Calculations on a single Sb-for-B substitution adjacent to adsorbed atomic hydrogen in a monolayer of hexagonal BN in vacuum with r²SCAN+rVV10 (remark: depends on the cell's size; not checked against measurements) yield a formation energy when neutral (from solid Sb, H2 gas and α-B) of 5.06 eV.

With r²SCAN, we obtain for the As–As solute pair (both atoms on Si lattice sites) in nickel monosilicide (Pnma) (structure type: MnP, supercell: 96 sites, pair distance: 2.80 Å, site-to-site distance: 2.65 Å, shared host neighbors: 2) a relaxation volume change ΔV_rel on pairing of 0.3 Å^3, a maximum displacement d_max of the host atoms of 0.06 Å, a QTAIM atomic charge q(As) of -0.09 e, a minimum As-Ni distance of 2.28 Å and an off-center displacement of As of 0.08 Å.

With optB86b-vdW on r²SCAN geometries, we obtain for Si diffusion by exchange with a vacancy in TiTaN2 (I4_1/amd) (ordered alloy, substitutional on the N site, paired with a N vacancy) (remark: the same calculation in r2SCAN missed its lab check; diffusion in real samples may be far faster) an activation energy of diffusion with equilibrium vacancies, referenced to N2 of 4.50 eV.

Calculations on Fe incorporated on the Ta sublattice in tantalum hemicarbide (P-3m1) (Δμ_i ≤ 0 and vacancy E_f ≥ 0 as the only bounds on the rich limits, no limits from other compounds) with r²SCAN (remark: not checked against measurements) yield a dissolution energy of Fe from bulk Fe (Ta-rich) of 2.46 eV and a dissolution energy of Fe from bulk Fe (C-rich) of 1.36 eV.

Calculations on a shorted capacitor of wurtzite ZnO (0001) between Zr-ended ZrN(111) electrodes (8 cation planes thick, rock-salt ZrN strained to fit the film, single domain, planes counted from the interface that the polarization points away from) with r²SCAN+rVV10 (remark: not checked against measurements; an interface reacted) yield a layer-resolved density of states at E_F for cation layer 1 of 0.30 per eV per cation, a layer-resolved density of states at E_F for cation layer 2 of 0.017 per eV per cation, a layer-resolved density of states at E_F for cation layer 3 of 0.0015 per eV per cation, a layer-resolved density of states at E_F for cation layer 4 of 0.00012 per eV per cation, a layer-resolved density of states at E_F for cation layer 5 of 0.00044 per eV per cation and a layer-resolved density of states at E_F for cation layer 6 of 0.0056 per eV per cation.

With ωB97X-D3(BJ), we obtain for the product complex of the gas-phase protolysis W((CH3)3CN)2(N(CH3)2)2 + HCOOH → W((CH3)3CN)2(N(CH3)2)(HCOO) + HN(CH3)2 (multiplicity: singlet) a hydrogen–nitrogen distance for the bond that the reaction forms of 1.02 Å and a MBO of the H–N bond that forms in the reaction of 0.94.

With rev-vdW-DF2, we obtain for an ordered monolayer of the amine C10H6F17N (R-NH2 → RNH2*, R = 1H,1H,2H,2H-perfluorodecyl) on unmodified copper (100) (areal density 3.16 nm⁻², 1-molecule supercell) a number of gauche dihedrals in the tail chains of 0 per cell, an average number of bonds between adsorbate and surface, N_b of 1 per molecule and a N(molecule)–Cu(surface) bond length of 2.13 Å.

With PBEsol ΔSCF on r²SCAN+rVV10 geometries, we obtain for a surface W atom (bonded to 10 W, and to Si and I of the adsorbate; 0.1 Å above the adsorbate-free surface's top heavy atom; one of 2 alike) beside intact adsorbed SiH2I2 on bare W(110) (coverage 0.88 per nm²) (remark: its lab check passed, but had no case like this; at best metastable, as a reacted form is lower) an E_B(W 4f7/2) (E_F = 0, calibrated to one experimental line) of 31.26 eV and a binding energy offset of the tungsten 4f7/2 photoemission peak from the substrate's own peak of -0.13 eV.

With r²SCAN, we obtain for As incorporated on the Ga sublattice in monoclinic gallium oxide (6-fold O-coordinated Ga site, mean distance 2.00 Å, total magnetic moment 1 μB for q = +1 and 0 μB for q = 0, metastable configuration for q = +1) (remark: one charge is never the lowest (negative U); from an extrapolated curve; such barriers missed their lab check, and real ones can be far lower) a classical electron trapping barrier from configuration-coordinate potential energy curves, defect charge +1 before capture of 0.00 eV.

With r²SCAN+rVV10, we obtain for an MFM capacitor at V = 0 (film: Pca21 Hf0.5Zr0.5O2 (001), both electrodes: W (110)) (8 cation planes thick, ordered alloy, bcc W strained to fit the film, abrupt single-domain model, polarization counted from cubic fluorite, with Zr in place of all the outermost cations at its top interface, polarized toward the top interface, planes counted from the interface that the polarization points away from) (remark: not checked against measurements) a layer-resolved density of states at E_F for cation layer 7 of 0.0078 per eV per cation and a layer-resolved density of states at E_F for cation layer 8 of 0.19 per eV per cation.

With RPBE//rev-vdW-DF2, we obtain for the formation of Al(CH3)2* and H* from AlH(CH3)2* on the Al/Sc-terminated Al3Sc(111) slab with CH3 preadsorbed at a surface density of 8.6 nm⁻² (simulation cell of 1.16 nm² in the surface plane) (remark: this method puts whole depositions too far uphill) a reaction energy for separately adsorbed reactants and products of 0.38 eV.

With HSE, we obtain for Al on La's site next to N on O's site in hexagonal La2O3 (P-3m1) (charge +2, spin 1/2, on the O site with 4 La at a mean 2.39 Å, about C1 symmetry, nucleus: N with 1 O at 1.37 Å, 1 Al at 1.94 Å and 2 La at 2.65 to 2.88 Å, part of the defect and with the most spin) an isotropic hyperfine parameter A_iso of ¹⁴N of 26.9 MHz, a dipolar hyperfine coupling T of ¹⁴N (A∥ = A_iso + 2T) of 34.2 MHz, a ¹⁴N nuclear quadrupole coupling constant of -6.17 MHz, a η of 0.55, a net unpaired spin inside the atomic Voronoi polyhedron of 0.679 electrons and a local s-channel spin population (PAW-sphere projection) of 0.018 electrons.

Calculations on an ordered monolayer of the alcohol C18H38O (R-OH → RO* + H*, R = octadecyl, H* on a surface anion) on clean rutile SnO2 (110) surface (areal density 2.33 nm⁻², 1-molecule supercell) with rev-vdW-DF2 (remark: not checked against measurements; sensitive to the slab's thickness) yield an energy change per molecule on reaction of the gas with the uncoated surface (negative if energy is released) of -3.27 eV and an area-normalised energy of reaction between the uncoated substrate and the vapour (negative when exothermic) of -7.6 eV/nm².

Calculations on the gas-phase addition MoO2Cl2 + SiH3N(CH3)2 → MoO(N(CH3)2)(SiH3O)Cl2 with transition-state theory with Eckart tunneling on PW6B95-D3(BJ)//ωB97X-D3(BJ) (remark: not checked against measurements; may be far slower at low pressure) yield a log10 rate constant (cm3 molecule-1 s-1, 100 °C, high-P limit) of -18.1, a log10 rate constant (cm3 molecule-1 s-1, 200 °C, high-P limit) of -17.8, a log10 rate constant (cm3 molecule-1 s-1, 300 °C, high-P limit) of -17.5 and a log10 rate constant (cm3 molecule-1 s-1, 400 °C, high-P limit) of -17.3.

Calculations on an ordered monolayer of the alcohol C8H18O (R-OH → RO* + H*, R = octyl, H* on a surface anion) on bare monoclinic ZrO2(-111) with BEEF-vdW on rev-vdW-DF2 geometries (remark: not checked against measurements; a small difference, which magnifies errors; at one density or more, protons moved, so the layer isn't quite the equation's product) yield an incremental reaction energy per added molecule (2.25 → 4.51 nm⁻², negative if exothermic) of -1.2 eV.

Calculations on a Ga atom (neighbours O at 1.79, 1.84 and 1.85 Å; nearest metal Zn at 2.97 Å; 2.17 Å from the defect) at an O vacancy holding one H (charge 0; as H on metal; the missing O was bonded to 2 Ga and 2 Zn; nearest metals Zn at 1.7 Å, Zn at 2.0 Å, Ga at 2.2 Å, Ga at 2.4 Å and Zn at 3.4 Å) in amorphous InGaZnO4 with r²SCAN (remark: a learned potential made the glass; this form is never the stable one in HSE06) yield a l = 0 component of the spin population in the atom's PAW augmentation sphere of 0.035 electrons, a p component of the local spin magnetization in the PAW sphere of 0.072 electrons and a d-projected spin population within the atomic PAW sphere of 0.020 electrons.

With ωB97M-V/SMD//B3LYP-D4, we obtain for the intermediate in the aqueous oxidation of the Ge-Si bond of GeH2F-SiH3 (a cluster model of SiGe) by peracetic acid (3 further explicit waters, etchant at 1 mol/L, multistep oxidation; at this point: with the bond whole) a bond order (Wiberg) of the Ge–Si linkage to the departing fragment of 0.88, an IAO partial charge of the central Ge of 0.60 e and a q_IAO(leaving Si) of 0.60 e.

With HSE06 on r²SCAN+rVV10 geometries, we obtain for the polar Pca2₁ phase of Hf0.5Zr0.5O2 with 6.25 cat.% Lu and compensating vacancies on 1.56% of O sites (ε_xx = ε_yy = 0% referred to the polar phase's (111) plane, this phase's own lowest-energy orientation, one SQS realization, Hf15Zr15Lu2O63) (remark: not checked against measurements) an energy relative to the polar orthorhombic Pca2_1 film of 0.0 meV per formula unit.

Calculations on the reaction N-ZrCl(NH2)2* + NH3 → N-Zr(NH2)3* + HCl (co-reactant's ligand exchange; following N-H* + ZrCl4 → N-ZrCl3* + HCl and then N-ZrCl3* + NH3 → N-ZrCl2(NH2)* + HCl and then N-ZrCl2(NH2)* + NH3 → N-ZrCl(NH2)2* + HCl; the grafted Zr is bonded to one N and three NH2 of the surface) on β-Si3N4(0001) slab with 6.0 NH2 and 6.0 NH surface sites per nm² (periodic cell with a 1.50 nm² cross section) with transition-state theory on RPBE//r²SCAN+rVV10 (remark: r2SCAN+rVV10 missed its lab check on barriers; the products lie above the transition state) yield a common logarithm of the reaction rate in s⁻¹ per open site under 1 Torr of reactant gas at 100 °C of -9.1, a common logarithm of the reaction rate in s⁻¹ per open site under 1 Torr of reactant gas at 200 °C of -6.6, a common logarithm of the reaction rate in s⁻¹ per open site under 1 Torr of reactant gas at 300 °C of -5.0, a common logarithm of the reaction rate in s⁻¹ per open site under 1 Torr of reactant gas at 400 °C of -3.8 and a log_10 k(100 °C) for barrier crossing by the adsorbed reactant (k in s⁻¹) of -1.4.

With r²SCAN+rVV10//rev-vdW-DF2, we obtain for HCO* on Ir(111) at an acac precoverage of 1.9 nm⁻² (1.61 nm² cell, acac: acetylacetonate) (remark: the same calculation in rev-vdW-DF2 missed its lab check on clean surfaces) a ΔE_form with CH4, H2O and H2 gases as the energy reference of 1.21 eV.

With r²SCAN, we obtain for B incorporated on the Si sublattice adjacent to Al incorporated on the Si sublattice in disilicon dinitride oxide (Cmc2_1) (most favourable atomic arrangement for each defect charge) (remark: the supercell may bias an open shell's anisotropy; not checked against measurements) a dE_f/dε_∥ ((001) biaxial strain, tension positive, charge state -1, E_F = E_VBM) of 11 meV/% and a strain derivative of the defect formation energy under uniaxial tension along [100], charge state -1, Fermi level at the VBM of -15 meV/%.

Calculations on the Ga_Si substitutional defect near the Si3N4/Al0.25Ga0.75N interface, polar-face model (1.7 Å into the amorphous Si3N4 from interface 1, the metal face, (0001), of Al0.25Ga0.75N against Si3N4, at a site bonded to 4 N, Fermi level at the VBM of Al0.25Ga0.75N, against α-Ga and Si) with r²SCAN (remark: one site in one model; not checked against measurements) yield an E_f (q = 0) of 3.54 eV and an E_f (q = -1) of 4.02 eV.

Calculations on a C atom (in C4H12N2Sn; bonded to 3 H and N; C-N 1.47 Å; one of 2 alike) of reacted Sn(NMe2)4 (split into C4H12N2Sn (on Al and N), C2H6N (on Al and N) and C2H6N (on Al)) on bare AlN(10-10) (coverage 0.59 per nm²) with PBEsol ΔSCF on r²SCAN+rVV10 geometries (remark: its lab check passed, but had no case like this; other products may be lower) yield a BE(C 1s) relative to E_vac of the surface prior to adsorption (single-line experimental calibration) of 290.28 eV.

Calculations on the reactant complex of the gas-phase ligand exchange MoO2(acac)2 + BCl3 → MoO2(acac)Cl + BCl2OC(CH3)(CHC(CH3)(O)) (singlet; acac: acetylacetonate) with ωB97X-V yield a r_Mo–O (bond cleaved in the reaction) of 1.94 Å, a MBO(Mo–O) for the bond broken during the reaction of 1.18, a r_B–Cl (bond cleaved in the reaction) of 1.85 Å, a MBO(B–Cl) for the bond broken during the reaction of 1.08, a molybdenum–chlorine distance for the bond that the reaction forms of 3.87 Å and a MBO of the Mo–Cl bond that forms in the reaction of 0.04.